Computed values

monoclinic AlScBa2O5 in Cm, no. 8 was studied in r2SCAN meta-GGA, where its dE_g/dP equals 29.9 meV/GPa, its calculated hydrostatic deformation potential of the gap (dE_g/dlnV) equals -2.48 eV, its calculated direct band gap deformation potential ∂Eg,dir/∂ln V equals -2.48 eV and its hydrostatic bulk modulus equals 82.7 GPa.